Simulation summary

Within MACE-MPA-0+D3(BJ) (machine-learned potential), Ga6Te5Se [Cm, monoclinic] is found to have an isotropic shear modulus μ (Hill approximation) of 16.93 GPa, a Young's modulus E in the Hill approximation of 42.52 GPa and a Poisson's ratio (Hill) of 0.256.
Within PET-MAD-S 1.6 (machine-learned potential), Ti2Pt [I4/mmm, tetragonal] is found to have an isotropic shear modulus μ (Hill approximation) of 62.21 GPa, a Young's modulus E in the Hill approximation of 163.2 GPa, an elastic tensor component C11 of 201.2 GPa, an elastic tensor component C12 of 144.4 GPa, an elastic tensor component C13 of 102.0 GPa and an elastic tensor component C33 of 203.6 GPa.
Within PBEsol, Zr3SnO8 [P-43m, cubic] is found to have an isotropic shear modulus μ (Hill approximation) of 54.50 GPa, a Young's modulus E in the Hill approximation of 151.3 GPa, an elastic tensor component C11 of 377.6 GPa, an elastic tensor component C12 of 149.1 GPa, an elastic tensor component C44 of 31.53 GPa and a Poisson's ratio (Hill) of 0.388.
Within SevenNet-l3i5 (machine-learned potential), Sc6Se5S [C2/m, monoclinic] is found to have an isotropic shear modulus μ (Hill approximation) of 28.84 GPa, a Young's modulus E in the Hill approximation of 76.99 GPa, a Poisson's ratio (Hill) of 0.335, a speed of sound (longitudinal, polycrystalline) of 4.926 km/s, an aggregate shear-wave velocity VS of 2.456 km/s and a Debye temperature from elastic wave velocities of 301.4 K.
Within PET-OMat-S (machine-learned potential), LaYBC2 [I4mm] is found to have an isotropic shear modulus μ (Hill approximation) of 28.01 GPa, a Young's modulus E in the Hill approximation of 77.11 GPa, an elastic tensor component C11 of 188.1 GPa, an elastic tensor component C12 of 82.53 GPa, an elastic tensor component C13 of 28.33 GPa and an elastic tensor component C33 of 282.2 GPa.
Within PET-MAD-S 1.6 (machine-learned potential), TaNb3N5 [Cm, monoclinic] is found to have an isotropic shear modulus μ (Hill approximation) of 132.2 GPa, a Young's modulus E in the Hill approximation of 339.2 GPa, a frequency of the highest optical mode at Γ in the computed cell of 613.4 cm^-1, an energy relative to the composition-weighted average of Ta4N5 and Nb4N5 in their I4/m forms of -11.66 meV/atom, a Poisson's ratio (Hill) of 0.282 and a speed of sound (longitudinal, polycrystalline) of 7.080 km/s.
CsIF6 [R-3, rhombohedral] was studied in PET-MAD-S 1.6 (machine-learned potential), where its isotropic shear modulus μ (Hill approximation) equals 8.63 GPa, its Young's modulus E in the Hill approximation equals 21.42 GPa, its elastic tensor component C11 equals 32.72 GPa, its elastic tensor component C12 equals 8.12 GPa, its elastic tensor component C13 equals 2.67 GPa and its elastic tensor component C33 equals 32.32 GPa.
Within PET-MAD-S 1.6 (machine-learned potential), ordered Mg0.5Hg0.5Te [Pmn21, orthorhombic] is found to have an isotropic shear modulus μ (Hill approximation) of 11.66 GPa, a Young's modulus E in the Hill approximation of 31.68 GPa, a Poisson's ratio (Hill) of 0.358, a speed of sound (longitudinal, polycrystalline) of 3.026 km/s, an aggregate shear-wave velocity VS of 1.423 km/s and a Debye temperature from elastic wave velocities of 146.3 K.